Calculated properties

Crystal	Space group	System	Functional	Remark	Result
bare Si(100) slab with p(2×2) dimer buckling	-	C atom (in C6H15O3Si; bonded to 3 H and C; one of 3 alike) of reacted Si(OEt)4 (split into C6H15O3Si (on Si) and C2H5O (on Si)), surface concentration Γ = 0.85 nm⁻²	r2SCAN ΔSCF on r2SCAN+rVV10 geometries	not checked against measurements; other products may be lower	core-level C 1s binding-energy shift (relative to C bonded to 3 H and C in gaseous Si(OEt)4) -0.21 eV; initial-state part of the C 1s shift (relative to C bonded to 3 H and C in gaseous Si(OEt)4) 1.50 eV; final-state (screening) part of the C 1s shift (relative to C bonded to 3 H and C in gaseous Si(OEt)4) -1.71 eV
free-standing Hf0.5Zr0.5O2 slab (parent phase: polar orthorhombic Pca21, orientation: (011), cation layers: 8)	-	c-axis polarization, alternating hafnium and zirconium planes, H2O uptake of 5 per 37 Å² per side	r2SCAN+rVV10	not checked against measurements; some molecules are loosely bound and turn easily; sensitive to the arrangement of H; the k-mesh can miss a band edge	IP of the P+ surface 4.32 eV; IP (P⁻ surface) 7.08 eV; electron affinity (EA) on the face with positive polarisation charge 1.19 eV; EA of the negatively polarized surface 3.95 eV; theoretical E_gap (counting any surface states) 3.1 eV
amorphous In-Zn-O with In:Zn = 1:5	-	O atom (bonded to 4 Zn; 3.00 Å from the defect) at an O vacancy (charge +2; the missing O was bonded to 4 Zn; nearest metals Zn at 2.0 Å, Zn at 2.4 Å, Zn at 2.4 Å, Zn at 2.5 Å and Zn at 3.2 Å)	r²SCAN	such values missed their lab check; a learned potential made the glass; includes a lasting rearrangement of the glass; the sign means little, as η is near 1	oxygen-17 quadrupolar coupling C_Q 2.29 MHz; η (EFG) 0.92
clean GaAs(001)-c(4×4)β	-	reaction Ga(CH3)3(g) → Ga(CH3)2* + CH3* (dissociative adsorption) at the two atoms of one dimer (bare As and bare As), the dimer is the middle one of its block, 1.28 nm² cell	RPBE//r2SCAN+rVV10	not checked against measurements	E_ads before reaction (negative = bound) 0.21 eV; E(product) − E(separated reactants) 0.13 eV
Al(C2H5)3I* dissociation to Al(C2H5)2I* + C2H5* on Al3Ti(110)-Al	-	-	RPBE//rev-vdW-DF2	the saddle is mainly another motion than the bond's breaking	activation barrier relative to the adsorbed reactant 0.37 eV
gas-phase dissociative ionization e⁻ + GeMe(SiH3) → Ge(SiH3)⁺ + CH3 + 2 e⁻	-	-	ωB97M-V//ωB97X-D3(BJ)	not checked against measurements	thermochemical threshold at 0 K 10.09 eV
antiparallel bilayer of Bi2Se3 on InSe in AbbA CbAcB stacking	-	anion positions in capital letters, lowest plane first, strained to remove the lattice mismatch	optB86b-vdW	not checked against measurements	valence band edge referenced to the upper vacuum level -5.724 eV; CBM vs. vacuum (top surface) -5.029 eV
gaseous Ru(CO)4(OH2)⁺	-	doublet, cation of: aquatetracarbonylruthenium	ωB97X-D3(BJ)	-	Hirshfeld spin population on the aqua ligand 0.02
β-Si3N4	-	(O_i + Al_Si) complex, charge 0, spin 1/2, about C1 symmetry, nucleus: O with 1 N at 1.44 Å and 1 Al at 1.99 Å, part of the defect and with the most spin	r2SCAN on HSE06 geometries	in a test radical the isotropic part was over 25% off the all-electron value	¹⁷O Fermi contact term -57.3 MHz; electron–nuclear dipolar coupling constant T for ¹⁷O (A∥ = A_iso + 2T) -73.0 MHz
H3PO4-mediated Ti–O bond scission in the TiO2 model cluster TiF3-OTi(OH)3 in water	-	3 added explicit waters, c(etchant) = 1 mol/L, via initial addition of the new group to the metal	PBE0-D3(BJ)/SMD//B3LYP-D4	this method missed its lab check; includes the metal's uptake of water; the metal may hold too few waters; forms with a further bridge, which can be much lower, were left out	Gibbs free energy of association of the separated reactants into the reactant complex at 25 °C -18.2 kJ mol⁻¹; G(TS1) − G(separated reactants) for Ti–O bond formation with H transfer at 25 °C 3.9 kJ mol⁻¹; ΔG of the first intermediate (bond unbroken, new non-aqua ligand on the metal) vs. separated reactants at 25 °C -36.2 kJ mol⁻¹; Gibbs free energy of the second transition state (H transfer) relative to the separated reactants at 25 °C -17.7 kJ mol⁻¹; Gibbs free energy of the second intermediate (bond intact, new non-water ligand on the metal) relative to the separated reactants at 25 °C -19.9 kJ mol⁻¹; G_rel of the 3rd TS (Ti-O bond-breaking step, T = 25 °C, zero at isolated reactants) 8.8 kJ mol⁻¹
cuprite (Cu2O)	-	P_Cu center, under the most favourable growth conditions for the dopant, Δμ_P = -4.59 eV and Δμ_Cu = 0 eV relative to the elemental phases	r2SCAN with HSE06 band edges	not checked against measurements	E_f(q = +2, EF = E_VBM) 4.34 eV; E_f(q = +1, EF = E_VBM) 4.70 eV; E_f(q = 0, EF = E_VBM) 6.14 eV; E_f(q = -1, EF = E_VBM) 6.46 eV; E_f(q = -2, EF = E_VBM) 8.20 eV; defect formation enthalpy with the Fermi energy at midgap 5.44 eV
Ba-site-substituted BaTiO3 in the perovskite structure (1 Mg per 8 f.u.)	-	fully relaxed, P4mm, pseudocubic setting, a ≤ b ≤ c	LDA	not checked against measurements; the cell is polar, so this may be a frozen ferroelectric's response; includes local shifts around the defects	ionic polarisation using formal charges 32.3 μC cm⁻²
the first transition state in the aqueous cleavage of the Ga-P bond of Ga(OH)2(H2O)-PH2 (a cluster model of GaP) by OH⁻	-	1 further explicit water, etchant at 1 mol/L, hydrolysis; at this point: Ga-O forms and Ga-P breaks	ωB97M-V/SMD//B3LYP-D4	-	Wiberg bond index of the Ga–P bond to the leaving group 0.24; intrinsic atomic orbital partial charge on the central gallium atom 1.27 e; intrinsic atomic orbital (IAO) charge of the departing phosphorus -0.65 e; Wiberg index for the partially formed Ga-O bond 0.38
CaPt2Ge2	P4/nmm	-	TASK	not checked against measurements; the lattice has imaginary phonons at 295 K in one or more functionals	ballistic-limit conductance per cross-sectional area, current crossing the (001) plane 0.170 ×10¹⁵ S/m²; ballistic-limit conductance per cross-sectional area, current crossing the (100) plane 0.671 ×10¹⁵ S/m²; ballistic-limit conductance per cross-sectional area, current crossing the (110) plane 0.671 ×10¹⁵ S/m²; ballistic-limit conductance per cross-sectional area, current crossing the (101) plane 0.624 ×10¹⁵ S/m²; ballistic-limit conductance per cross-sectional area, current crossing the (111) plane 0.645 ×10¹⁵ S/m²; mean ballistic G/A, averaged over all planes 0.543 ×10¹⁵ S/m²
interstitial H in a stack of amorphous SiO2 between TiN(001) electrodes with 1.7 more O per nm²	-	2.0 Å from the electrode's outer plane at interface 1, 8.6×10¹³ per cm²	HSE06	one site in one model	number of electrons transferred from the defect to the electrode (Bader) -0.67; net Bader charge of the H atom -0.68 e
a-InGaZnO4 (cooling rate 270 K/ps)	-	O atom (neighbours Ga at 1.99 Å (which has 5 O), In at 2.07 Å (5 O), In at 2.07 Å (4 O); 3.12 Å from the defect) at an O vacancy holding one H (charge +1; as H on metal; the missing O was bonded to 2 In, 1 Ga and 1 Zn; nearest metals In at 2.0 Å, Zn at 2.2 Å, In at 2.8 Å, Ga at 3.3 Å and Ga at 3.5 Å)	r²SCAN	not checked against measurements; a learned potential made the glass; includes a lasting rearrangement of the glass; without the cell's charged background, about 0.2 eV higher per unit of positive charge; with the core hole its sign may differ	initial-state contribution to the O 1s binding energy shift from the average over O atoms in the defect-free film 0.01 eV; initial-state ΔBE(O 1s) vs. the same atom without the defect -0.46 eV